First-principles data

wurtzite AlN with Y on 33.3% of the cation sites, (0001) film at -3% biaxial strain, one quasi-random Al32Y16N48 cell, single domain / r2SCAN (remark: not checked against measurements) / piezoelectric tensor component e33 1.28 C/m2 / piezoelectric tensor component e31 -0.93 C/m2 / piezoelectric tensor component e15 -0.76 C/m2 / clamped-film piezoelectric coefficient e31,f -1.53 C/m2
lutetium-doped wurtzite AlN (25% of cation sites), stress-free, Al36Lu12N48 SQS supercell, one configuration, monodomain / LDA (remark: not checked against measurements) / piezoelectric tensor component e33 2.18 C/m2 / piezoelectric tensor component e31 -0.76 C/m2 / piezoelectric tensor component e15 -0.34 C/m2 / clamped-film piezoelectric coefficient e31,f -1.90 C/m2